- tetragonal Bi2OS2 (#129): LDA directional harmonic mean hole mass ⟨1/mh*⟩⁻¹ 0.182 mₑ
- monoclinic Ga2STe2 (#12), applied [001]–[010] shear of +2.4%: rev-vdW-DF2 directional harmonic mean hole mass ⟨1/mh*⟩⁻¹ 0.353 mₑ, strain energy 0.400 meV atom⁻¹, shear stress 0.172 GPa
- cubic Ac2FeNaO6 (#225): r2SCAN+rVV10 (remark: not the ground state; doubtful) directional harmonic mean hole mass ⟨1/mh*⟩⁻¹ 2.426 mₑ
- tetragonal CdN2Ti (#122), lattice parameters set to ZnTiN2 values: LDA directional harmonic mean hole mass ⟨1/mh*⟩⁻¹ 0.688 mₑ
- rhombohedral Li2Mn2NiO6 (#146): HSE (remark: doubtful) directional harmonic mean hole mass ⟨1/mh*⟩⁻¹ 2.683 mₑ
- murdochite-type Mg6MnO8: BEEF-vdW (remark: doubtful) directional harmonic mean hole mass ⟨1/mh*⟩⁻¹ 5.672 mₑ
- monoclinic C2H4N2Se2 (#14): r2SCAN+D3(BJ) (remark: doubtful) directional harmonic mean hole mass ⟨1/mh*⟩⁻¹ 1.281 mₑ
- Al7NP3As3 (R3m): r²SCAN directional harmonic mean hole mass ⟨1/mh*⟩⁻¹ 0.376 mₑ
- β-CCuNS (#160), uniaxial strain ∥ [11-20]: -0.8%: GLLB-SC directional harmonic mean hole mass ⟨1/mh*⟩⁻¹ 0.724 mₑ
- nitronium nitrate (N2O5) (#194): SOGGA11 (remark: doubtful) directional harmonic mean hole mass ⟨1/mh*⟩⁻¹ 4.203 mₑ
- orthorhombic Al5Sb3Se3 (#25), uniaxial [010] strain of +2.4%, laterally clamped: r²SCAN directional harmonic mean hole mass ⟨1/mh*⟩⁻¹ 0.283 mₑ, strain energy 4.200 meV atom⁻¹, uniaxial stress (tension positive) 1.941 GPa
- orthorhombic Cd3HgS3Se (#44): r²SCAN directional harmonic mean hole mass ⟨1/mh*⟩⁻¹ 0.244 mₑ, relative energy vs. Amm2 ordering 4.424 meV atom⁻¹
- cubic HfO6Pb2Sr (#216): AM05 (remark: doubtful) directional harmonic mean hole mass ⟨1/mh*⟩⁻¹ 1.486 mₑ
- rhombohedral MgSe5Te2Zn6 (#160), +1.6% (0001) biaxial strain, out-of-plane dimension fixed: GGA-PBEsol (remark: doubtful: the gap is so narrow that the bands may be inverted) directional harmonic mean hole mass ⟨1/mh*⟩⁻¹ 0.274 mₑ
- Li5HCl4 (I4/mmm): GGA-PBEsol directional harmonic mean hole mass ⟨1/mh*⟩⁻¹ 1.644 mₑ, polycrystalline shear modulus in the Voigt-Reuss-Hill approximation 23.67 GPa, Young's modulus E in the Hill approximation 57.62 GPa, elastic stiffness coefficient c11 70.13 GPa, elastic stiffness coefficient c12 15.38 GPa
- monoclinic SSe (#5): rev-vdW-DF2 directional harmonic mean hole mass ⟨1/mh*⟩⁻¹ 1.097 mₑ